With r2SCAN+D3(BJ)-ATM, we obtain for monoclinic AgHgO$_{4}$P (Pc, #7) a calculated energy band gap of 1.47 eV.
Calculations on tetragonal Mg$_{4}$PdTl (I422, #97) with HSE12s+SOC yield a calculated energy band gap of 0.00 eV.
With vdW-DF2, we obtain for SrZrN2 (R-3m) (+3.6% biaxial strain in the (0001) plane, other dimensions held) a strain energy E$_{s}$ of 41.23 meV per atom and an average in-plane stress (σ$_{xx}$ + σ$_{yy}$)/2 (tensile > 0) of 10.91 GPa.
With PET-OMat-S (machine-learned potential), we obtain for trigonal HfN$_{4}$Nb$_{2}$V (P3m1, #156) a volume of 10.5 A^3/atom.
Calculations on orthorhombic GaNi$_{2}$Y$_{2}$ (Immm, #71) with r2SCAN+rVV10 yield a volume of 18.1 A^3/atom.
Calculations on magnesite (CMgO$_{3}$) (R$\bar{3}$c, #167) (-3% strain applied along the [1$\bar{1}$00] axis) with HSE06+BSE yield an E$_{b}$^exc of the direct-exciton ground state of 3.349 eV, a lowest dipole-allowed exciton energy of 5.674 eV and a refractive index at λ = 589 nm from the Bethe–Salpeter equation of 1.712. Experimentally, unstrained CMgO3 (magnesite, R-3c) has a refractive index of 1.65 (orientation-averaged, visible, relative to air).
Calculations on tetragonal RuZn$_{2}$Zr$_{3}$ (P4/mmm, #123) with PBEsol yield a D(E) averaged from about 0.2 eV below to about 0.2 eV above E$_{F}$ of 0.458 states/eV per atom, a polycrystalline shear modulus in the Voigt-Reuss-Hill approximation of 51.52 GPa, an E$_{VRH}$ of 137.5 GPa, an elastic stiffness coefficient c$_{11}$ of 195.4 GPa, an elastic stiffness coefficient c$_{12}$ of 120.3 GPa and an elastic stiffness coefficient c$_{13}$ of 113.9 GPa.
With HSE06+D3, we obtain for trigonal Al$_{3}$As$_{3}$SSe$_{2}$Si$_{3}$ (P31m, #157) a crystallographic density D$_{x}$ of 3.376 g/cc, a ⟨d$_{NN}$⟩ of 2.362 Å, a unit-cell parameter a of 6.371 Å, a c of 8.115 Å, an average distance from S to its 3 nearest neighbors of 2.300 Å and an average distance from Se to its 3 nearest neighbors of 2.426 Å.
Calculations on orthorhombic CLaNi$_{2}$P (Cmcm, #63) (lattice fixed to that of LaNi$_{2}$PN) with r2SCAN (remark: without LO-TO splitting) yield a top zone-centre optical mode of 544 cm-1.
Calculations on KNa2POS3 (Cm) (+4.5% biaxial strain in the (001) plane) with PBEsol yield a softest optical mode frequency at q = 0 (negative if unstable) of 62.33 cm-1, a direction-averaged optical dielectric constant of 3.515 and a polarization-averaged long-wavelength refractive index of 1.875.
Calculations on tetragonal Fe$_{2}$NiPt$_{5}$ (I4/mmm, #139) (-3.6% biaxial strain in (001), no Poisson relaxation) with PBEsol yield a softest optical mode frequency at q = 0 (negative if unstable) of 71.90 cm-1.
With LDA, we obtain for cubic CuGaMgPd (F$\bar{4}$3m, #216) a formation energy of -0.45 eV atom⁻¹.
Calculations on tetragonal AgAlS$_{4}$Sn (I$\bar{4}$, #82) with HSE06+BSE yield a refractive index at λ = 589 nm from the Bethe–Salpeter equation of 2.686.
With optB88-vdW, we obtain for trigonal Al$_{4}$AsIn$_{2}$Sb$_{5}$ (P3m1, #156) a volume of 31.3 A^3/atom.
With r2SCAN0, we obtain for tetragonal As$_{2}$AuCu$_{5}$ (I4/mmm, #139) a calculated energy band gap of 2.33 eV.
Calculations on cubic BCLa$_{2}$Rh$_{6}$ (Fm$\bar{3}$m, #225) (lattice fixed to that of Sm$_{2}$Rh$_{6}$BC) with r2SCAN (remark: without LO-TO splitting) yield a top zone-centre optical mode of 593 cm-1.